First-principles data

Task: estimate the HSE06 result for A15 Fe (space group Pm-3n) (remark: without LO-TO splitting).
Answer: highest optical phonon frequency at Γ 376 cm-1

Task: estimate the HSE06 result for SrNiCuSi (space group P-6m2).
Answer: calculated VBM–CBM gap 0.0 eV

Task: estimate the WC result for Sc2Pd2HgAu (space group Amm2).
Answer: cell volume per atom 18 Å³/atom

Task: estimate the PBEsol result for Na2TlAsSe4 (space group I-42m) (remark: without LO-TO splitting).
Answer: highest optical phonon frequency at Γ 280 cm-1

Q: What does r2SCAN give for Au2In2BiSb (space group P-4m2) (+1% biaxial strain in the (001) plane) (remark: without LO-TO splitting)?
A: The highest optical phonon frequency at Γ is 128 cm-1.

Task: estimate the HSE06 result for nickel stannate (NiSnO3) (space group R-3) (under uniaxial strain of -2.25% in the [11-20] direction, other dimensions fixed).
Answer: calculated VBM–CBM gap 3.4 eV

Task: estimate the PET-OMat-S+D3(BJ) (machine-learned potential) result for AsSeCl (space group P3m1).
Answer: Hill-averaged shear modulus G_H 14.48 GPa, E_Hill 36.28 GPa, single-crystal elastic constant C11 77.52 GPa, single-crystal elastic constant C12 20.72 GPa, single-crystal elastic constant C13 10.54 GPa and single-crystal elastic constant C33 23.00 GPa

Task: estimate the PBEsol result for BaCaMg2Au4Sn2 (space group C222).
Answer: cell volume per atom 24 Å³/atom

Q: What does r2SCAN give for WTaAl6 (space group C2/m)?
A: The calculated VBM–CBM gap is 0.0 eV.

Task: estimate the r2SCAN result for Zr5TiSn2 (space group I4/mmm) (under +3% shear between [001] and [110]).
Answer: mean nearest-neighbor separation 3.085 angstrom, shortest center-to-vertex distance in the Zr coordination polyhedron 3.085 angstrom and maximum first-shell bond length around zirconium 3.179 angstrom

Q: What does MACE-MPA-0 (machine-learned potential) give for Ba2AuAlO4 (space group P4/mmm)?
A: The formation energy is -2.4 eV/atom.

Task: estimate the r2SCAN+rVV10 result for Cu2MoBr6 (space group R-3) (remark: doubtful: the run may have ended in a false, metastable or unconverged electronic or spin state).
Answer: lowest zone-center optical phonon frequency (negative if imaginary) -166.4 cm-1